Calculated properties

## glassy InGaZnO<sub>4</sub>, Ga atom (with a share of the trapped electrons; neighbours O at 1.96, 2.05 and 2.11 Å; nearest metal Zn at 2.54 Å; 3.35 Å from the defect) at an O vacancy (charge 0; the missing O was bonded to 2 Ga and 1 Zn; nearest metals Ga at 1.1 Å, Zn at 2.1 Å, Ga at 2.8 Å, Ga at 3.0 Å and Ga at 3.2 Å)
HSE06 on r²SCAN geometries results
remark: such values missed their lab check; a learned potential made the glass
quadrupole coupling C_Q of ⁷¹Ga: -32.1 MHz
field-gradient asymmetry η: 0.52